Computed values

compound; space group; theory; magnetization M [μB per atom]
Ba₂SrO₆; Immm; HSE06; 0.0
ZnCu₂NiSb₂; R3m; r2SCAN; 0.0